Simulation summary

We ran r2SCAN on substitutional W on Co sites at the Σ11 (113)[11̄0] symmetric tilt grain boundary of fluorite-type CoSi₂ (Co-site substitution at the loosest site, GB area per solute 0.94 nm²) (remark: not checked against measurements) and found that its solute segregation energy, referenced to a substitutional site in bulk CoSi₂ (negative values favour segregation) is -1.88 eV.
When B replacing Si at the coincidence-lattice interface between Si-terminated CoSi₂(111) and N-terminated TaN(0001) in the WC structure (solute on an Si site 2.3 Å from the interface, one per 0.86 nm², 7:12 cell match, 10.9° rotation, TaN strain -2.2% and -2.2%) is calculated with r2SCAN (remark: not checked against measurements; an idealized interface, with no sites tried inside the TaN; a lower structure may exist; the clean interface may be only metastable), the solute segregation energy, referenced to a substitutional site in bulk CoSi₂ (negative values favour segregation) is -0.99 eV.
We ran RPBE on W replacing Si at the coincidence-lattice interface between Si-terminated CoSi₂(111) and β-Si₃N₄(0001) (interfacial solute density of one atom per 0.49 nm², 4:1 surface cells in coincidence at 0°, Si₃N₄ side strained by -1.2% and -1.2%) (remark: not checked against measurements; an idealized interface, with no sites tried inside the Si3N4) and found that its segregation energy at the most stable site, relative to a substitutional site in bulk CoSi₂ (negative = favorable segregation) is -0.08 eV.